Simulation summary

## TaCl$_{5}$ adsorbed on the clean Cu(111) surface, molecularly adsorbed at 1.14 per nm²
rev-vdW-DF2 results
shortest bond from adsorbate Ta to surface Cu: 2.60 Å